Simulation summary

## Pd2Si (palladium silicide) in P31m, lithium replacing palladium (4-fold site), substituted fraction x = 1/18
HSEsol results
density of states within about 0.4 eV of the Fermi level: 0.143 states/eV per atom

## Ag14GaSn intermetallic in Amm2, neutral missing silver atom (site 1 of 7), supercell of 32 atoms
HISS results
density of states within about 0.4 eV of the Fermi level: 0.249 states/eV per atom

## Nb5Se4 (niobium selenide) in I4/m, lanthanum replacing niobium (7-fold site), substituted fraction x = 1/15
HSE06 results
density of states within about 0.4 eV of the Fermi level: 0.394 states/eV per atom

## Mg6LaSc in P4/mmm
r2SCAN+rVV10+SOC results
density of states within about 0.4 eV of the Fermi level: 0.506 states/eV per atom

## SrYGa4 in I-4m2, Ba substituting for Sr, 1 in 5
HISS results
density of states within about 0.4 eV of the Fermi level: 0.430 states/eV per atom

## La3RhIn3Sn2 in P31m, neutral He interstitial, 27-atom cell
r2SCAN results
density of states within about 0.4 eV of the Fermi level: 0.422 states/eV per atom

## FeRh4ZnPb2 intermetallic in P4/mmm
BEEF-vdW results
density of states within about 0.4 eV of the Fermi level: 0.625 states/eV per atom
spin polarisation near the Fermi level: -48.49 %
largest spin moment on one atom: 3.087 μB

## Zr2RuGe2 in P4/mbm, neutral Zr-on-Ru antisite, 30-atom cell
v2-sregTM results
density of states within about 0.4 eV of the Fermi level: 0.535 states/eV per atom